Simulation summary

[r2SCAN] Sc3NiGa3Ge2 (P-62m), (10-10) surface, 5.7 Å film: mean nearest-neighbour distance = 2.576 Å, vertical distance between the film's topmost and bottommost nuclei = 4.360 Å, minimum distance between any two atoms = 2.533 Å
[PBEsol] orthorhombic FeB4 (No. 58), (001)-oriented surface, 6.0 Å thick film: mean nearest-neighbour distance = 1.725 Å, vertical distance between the film's topmost and bottommost nuclei = 4.271 Å, minimum distance between any two atoms = 1.632 Å
[r2SCAN] MgTiNi (P4/nmm), (100) surface, 4.5 Å film: mean nearest-neighbour distance = 2.562 Å, vertical distance between the film's topmost and bottommost nuclei = 3.341 Å, minimum distance between any two atoms = 2.396 Å
[PBEsol] orthorhombic CoNiSi (No. 62), (001)-oriented surface, 10.5 Å thick film: mean nearest-neighbour distance = 2.268 Å, vertical distance between the film's topmost and bottommost nuclei = 9.344 Å, minimum distance between any two atoms = 2.185 Å
[PBEsol] hexagonal GdPdTl (No. 189), (10-10)-oriented surface, 6.7 Å thick film: mean nearest-neighbour distance = 2.841 Å, vertical distance between the film's topmost and bottommost nuclei = 4.936 Å, minimum distance between any two atoms = 2.776 Å
[HSE06] monoclinic In2HfCl2Br4 (No. 12), (110)-oriented surface, 11.7 Å thick film: mean nearest-neighbour distance = 2.693 Å, vertical distance between the film's topmost and bottommost nuclei = 9.401 Å, minimum distance between any two atoms = 2.435 Å
[PBEsol] α-HoSF, (100)-oriented surface, 7.5 Å thick film: mean nearest-neighbour distance = 2.389 Å, vertical distance between the film's topmost and bottommost nuclei = 7.181 Å, minimum distance between any two atoms = 2.192 Å
[r2SCAN] monoclinic ZrTiN (No. 12), (001)-oriented surface, 19.7 Å thick film: mean nearest-neighbour distance = 2.127 Å, vertical distance between the film's topmost and bottommost nuclei = 17.25 Å, minimum distance between any two atoms = 2.028 Å
[r2SCAN] Hf2CuIn (I4/mmm), (100) surface, 8.8 Å film: mean nearest-neighbour distance = 2.791 Å, vertical distance between the film's topmost and bottommost nuclei = 6.803 Å, minimum distance between any two atoms = 2.686 Å
[HSE06] rhombohedral CdAlAsSe (No. 160), (11-20)-oriented surface, 4.1 Å thick film: mean nearest-neighbour distance = 2.429 Å, vertical distance between the film's topmost and bottommost nuclei = 2.549 Å, minimum distance between any two atoms = 2.375 Å
[rev-vdW-DF2] InVCGe (R3m), sheet, 3 layers: mean nearest-neighbour distance = 2.319 Å, vertical distance between the top and bottom atoms = 21.36 Å, avg. interlayer spacing = 8.207 Å
[HSE06] cubic TlCl (No. 225), (001)-oriented surface, 15.8 Å thick film: mean nearest-neighbour distance = 3.124 Å, vertical distance between the film's topmost and bottommost nuclei = 12.96 Å, minimum distance between any two atoms = 3.083 Å
[HSE06] Li2TaO3 (C2/m), (010) surface, 8.8 Å film: mean nearest-neighbour distance = 1.935 Å, vertical distance between the film's topmost and bottommost nuclei = 7.474 Å, minimum distance between any two atoms = 1.876 Å
[r2SCAN] tetragonal SrPtGe3 (No. 107), (100)-oriented surface, 6.7 Å thick film: mean nearest-neighbour distance = 2.637 Å, vertical distance between the film's topmost and bottommost nuclei = 4.750 Å, minimum distance between any two atoms = 2.432 Å
[HSE06] orthorhombic ordered ZnS0.2Te0.8 (No. 44), (100)-oriented surface, 6.3 Å thick film: mean nearest-neighbour distance = 2.493 Å, vertical distance between the film's topmost and bottommost nuclei = 4.734 Å, minimum distance between any two atoms = 2.282 Å
[HSE06] scheelite LuPO4, (001)-oriented surface, 5.5 Å thick film: mean nearest-neighbour distance = 1.658 Å, vertical distance between the film's topmost and bottommost nuclei = 4.450 Å, minimum distance between any two atoms = 1.529 Å
[r2SCAN] B1 YSe, (001)-oriented surface, 8.5 Å thick film: mean nearest-neighbour distance = 2.787 Å, vertical distance between the film's topmost and bottommost nuclei = 6.201 Å, minimum distance between any two atoms = 2.674 Å
[HSE06+D3] trigonal Mg2Ga2S5 (No. 164), two-dimensional crystal, 2-layer: mean nearest-neighbour distance = 2.337 Å, vertical distance between the top and bottom atoms = 27.32 Å, avg. interlayer spacing = 15.31 Å
[r2SCAN] tetragonal MgTaRh2 (No. 139), (100)-oriented surface, 4.2 Å thick film: mean nearest-neighbour distance = 2.613 Å, vertical distance between the film's topmost and bottommost nuclei = 3.049 Å, minimum distance between any two atoms = 2.521 Å
[PBEsol] Sm2Ti2O5S2 (I4/mmm), (101) surface, 7.5 Å film: mean nearest-neighbour distance = 2.114 Å, vertical distance between the film's topmost and bottommost nuclei = 6.451 Å, minimum distance between any two atoms = 1.789 Å
[r2SCAN] cubic MgTaIrZn (No. 216), (110)-oriented surface, 4.4 Å thick film: mean nearest-neighbour distance = 2.593 Å, vertical distance between the film's topmost and bottommost nuclei = 2.929 Å, minimum distance between any two atoms = 2.538 Å
[r2SCAN] hexagonal TaFeGe (No. 186), (11-20)-oriented surface, 4.1 Å thick film: mean nearest-neighbour distance = 2.648 Å, vertical distance between the film's topmost and bottommost nuclei = 2.632 Å, minimum distance between any two atoms = 2.613 Å
[HSE06] CuSnBiSe3 (P21/m), (010) surface, 8.1 Å film: mean nearest-neighbour distance = 2.570 Å, vertical distance between the film's topmost and bottommost nuclei = 6.686 Å, minimum distance between any two atoms = 2.386 Å
[r2SCAN] monoclinic Rh3Cu7 (No. 12), (110)-oriented surface, 7.0 Å thick film: mean nearest-neighbour distance = 2.495 Å, vertical distance between the film's topmost and bottommost nuclei = 6.145 Å, minimum distance between any two atoms = 2.479 Å
[r2SCAN] tetragonal Cu2NiAsS4 (No. 121), (100)-oriented surface, 10.4 Å thick film: mean nearest-neighbour distance = 2.211 Å, vertical distance between the film's topmost and bottommost nuclei = 10.48 Å, minimum distance between any two atoms = 2.156 Å
[r2SCAN] monoclinic Au3Ag8 (No. 12), (100)-oriented surface, 13.1 Å thick film: mean nearest-neighbour distance = 2.850 Å, vertical distance between the film's topmost and bottommost nuclei = 12.63 Å, minimum distance between any two atoms = 2.766 Å
[PBEsol] NbMo, (110) thin film, ~9 Å thick, outermost Nb replaced by W: mean nearest-neighbour distance = 2.644 Å, vertical distance between the top and bottom atoms = 6.547 Å, distance from a substituted site to the nearest host atom in the film = 2.628 Å
[r2SCAN] orthorhombic YSc2InN4 (No. 74), (110)-oriented surface, 4.6 Å thick film: mean nearest-neighbour distance = 2.202 Å, vertical distance between the film's topmost and bottommost nuclei = 2.519 Å, minimum distance between any two atoms = 2.119 Å
[PBEsol] FrTlCl3, (110) thin film, ~8 Å thick, outermost Cl replaced by Br: mean nearest-neighbour distance = 2.848 Å, vertical distance between the top and bottom atoms = 7.203 Å, distance from a substituted site to the nearest host atom in the film = 2.640 Å
[PBEsol] rhombohedral PdNi3 (No. 166), (11-20)-oriented surface, 7.7 Å thick film: mean nearest-neighbour distance = 2.392 Å, vertical distance between the film's topmost and bottommost nuclei = 6.805 Å, minimum distance between any two atoms = 2.324 Å
[r2SCAN] tetragonal Sc4HfPd5 (No. 123), (101)-oriented surface, 12.8 Å thick film: mean nearest-neighbour distance = 2.747 Å, vertical distance between the film's topmost and bottommost nuclei = 12.09 Å, minimum distance between any two atoms = 2.683 Å
[r2SCAN] BaCa2Au2 (I4/mmm), (100) surface, 4.8 Å film: mean nearest-neighbour distance = 2.943 Å, vertical distance between the film's topmost and bottommost nuclei = 3.627 Å, minimum distance between any two atoms = 2.764 Å